Calculated properties

At the PBE+U level, Sr2ScVO5 [Ima2] shows a maximum atom-resolved spin moment of 1.880 μ_B.

According to DFT-PBE, NiSbP [P213] has a maximum atom-resolved spin moment of 0.000 μ_B.

At the DFT-r2SCAN level, rhombohedral La2ZnVO6 [No. 148] shows a maximum atom-resolved spin moment of 0.950 μ_B.

According to PW91+U, monoclinic Ti3VO8 [No. 12] has a maximum atom-resolved spin moment of 0.969 μ_B.

At the PBE+U level, orthorhombic NaNiSi2O6 [No. 21] shows a maximum atom-resolved spin moment of 2.150 μ_B.

Measurements on CoO (NaCl type) find an ordered moment of 3.8 μB (for Co, low temperature, type 2 structure, moment 11.5 deg from [001], neutron diffraction). According to PBE+U, rhombohedral cobalt monoxide [No. 160] has a maximum atom-resolved spin moment of 2.558 μ_B.

At the PBE+U level, orthorhombic MgFe2Al2O6 [No. 58] shows a maximum atom-resolved spin moment of 3.750 μ_B.

According to DFT-r2SCAN, orthorhombic CaMgV2O6 [No. 63] has a maximum atom-resolved spin moment of 0.940 μ_B.